Simulation summary

Calculations on Ca$_2$RhH$_5$ (space group I4mm) with DFT-r2SCAN yield a calculated Kane energy at the minimum direct band gap of 0.75 eV and a calculated absorption onset relative to the band gap of 0.01 eV.
With r²SCAN+rVV10, we obtain for AgAlSe$_2$ (space group P-4m2) a calculated Kane energy at the minimum direct band gap of 3.90 eV and a calculated absorption onset relative to the band gap of 0.10 eV.
Calculations on MgGa$_2$Se$_2$S$_2$ (space group R-3m) with r²SCAN+rVV10 yield a calculated Kane energy at the minimum direct band gap of 0.38 eV.
Calculations on Rb4Au3H (space group Im-3m) with r²SCAN+rVV10 yield a calculated Kane energy at the minimum direct band gap of 0.85 eV and a calculated absorption onset relative to the band gap of 1.11 eV.
Calculations on GaTeCl (space group Pnnm) with r²SCAN+rVV10 yield a calculated Kane energy at the minimum direct band gap of 6.39 eV.
Calculations on Ag$_3$I$_5$ (space group C2) with r²SCAN+rVV10 yield a calculated Kane energy at the minimum direct band gap of 1.46 eV.
With r²SCAN+rVV10, we obtain for AlOBr (space group Pmmn) a calculated Kane energy at the minimum direct band gap of 4.44 eV.
Calculations on demicheleite-(Br) (BiSBr) with r²SCAN+rVV10 yield a calculated Kane energy at the minimum direct band gap of 0.98 eV and a calculated absorption onset relative to the band gap of 0.09 eV.
Calculations on beta-SnS with DFT-r2SCAN yield a calculated Kane energy at the minimum direct band gap of 3.58 eV and a calculated absorption onset relative to the band gap of 0.47 eV.
Calculations on BaBeS$_2$ (space group I-4m2) with r²SCAN+rVV10 yield a calculated Kane energy at the minimum direct band gap of 1.45 eV.
With r²SCAN+D4, we obtain for NbOBr$_2$ (space group Imm2) a calculated Kane energy at the minimum direct band gap of 0.00 eV.
With r²SCAN+rVV10, we obtain for Sr(N3)Cl (space group P21/m) (gap: HSE06, wavelength: 589, thickness: 500) a calculated Kane energy at the minimum direct band gap of 1.68 eV.
With r²SCAN+rVV10, we obtain for GeSe (space group Cmc2$_1$) a calculated Kane energy at the minimum direct band gap of 0.14 eV.
With r²SCAN+rVV10, we obtain for NbS$_2$Cl$_2$ (space group C2/m) a calculated Kane energy at the minimum direct band gap of 0.00 eV.
Calculations on NaGe2N3 (space group Cmc21) with DFT-r2SCAN yield a calculated Kane energy at the minimum direct band gap of 2.98 eV.
With DFT-r2SCAN, we obtain for BrF$_3$ (space group Cmc2$_1$) a calculated Kane energy at the minimum direct band gap of 0.02 eV.
Calculations on P4S5 (space group P21/m) (gap: HSE06, wavelength: 589, thickness: 500) with DFT-r2SCAN yield a calculated Kane energy at the minimum direct band gap of 0.17 eV.
Calculations on Cs$_2$CdTiSe$_4$ (space group C2/c) with DFT-r2SCAN yield a calculated Kane energy at the minimum direct band gap of 0.01 eV.
With DFT-r2SCAN, we obtain for LaMgSbO (space group P4/nmm) a calculated Kane energy at the minimum direct band gap of 0.00 eV and a calculated absorption onset relative to the band gap of 1.12 eV.
With DFT-r2SCAN, we obtain for tetragonal SrTiO$_3$ (space group I4/mcm) a calculated Kane energy at the minimum direct band gap of 0.00 eV.
Calculations on K4ZnAs2 (space group R-3m) with r²SCAN+rVV10 yield a calculated Kane energy at the minimum direct band gap of 0.00 eV and a calculated absorption onset relative to the band gap of 0.74 eV.
Calculations on Li4CdN2 (space group R3m) with r²SCAN+rVV10 yield a calculated Kane energy at the minimum direct band gap of 1.35 eV and a calculated absorption onset relative to the band gap of 0.11 eV.
With DFT-r2SCAN, we obtain for BaWO$_2$F$_4$ (space group Cm) (gap: HSE06, wavelength: 589, thickness: 500) a calculated Kane energy at the minimum direct band gap of 0.00 eV.
Calculations on Cu$_3$TaTe$_2$Se$_2$ (space group Cmm2) (gap: HSE06, wavelength: 589, thickness: 500) with DFT-r2SCAN yield a calculated Kane energy at the minimum direct band gap of 0.06 eV.
Calculations on SnAs$_2$S (space group Pmn2$_1$) (gap: HSE06, wavelength: 589, thickness: 500) with r²SCAN+rVV10 yield a calculated Kane energy at the minimum direct band gap of 0.20 eV.
With DFT-r2SCAN, we obtain for SrTiN2 (space group I-42d) a calculated Kane energy at the minimum direct band gap of 0.40 eV.
Calculations on InBr3 (space group C2/m) with r²SCAN+rVV10 yield a calculated Kane energy at the minimum direct band gap of 1.48 eV.
With DFT-r2SCAN, we obtain for Rb4HgAs2 (space group R-3m) a calculated Kane energy at the minimum direct band gap of 0.00 eV.
With DFT-r2SCAN, we obtain for Na$_2$GeS$_3$ (space group Pnma) (gap: HSE06, wavelength: 589, thickness: 500) a calculated Kane energy at the minimum direct band gap of 0.02 eV.
Calculations on BaGaGeH (space group P3m1) with DFT-r2SCAN yield a calculated Kane energy at the minimum direct band gap of 13.52 eV and a calculated absorption onset relative to the band gap of 0.05 eV.
Calculations on CsAu3S2 (space group P-3m1) with DFT-r2SCAN yield a calculated Kane energy at the minimum direct band gap of 3.55 eV.
With r²SCAN+rVV10, we obtain for ThTiBr$_8$ (space group I-4) a calculated Kane energy at the minimum direct band gap of 0.01 eV.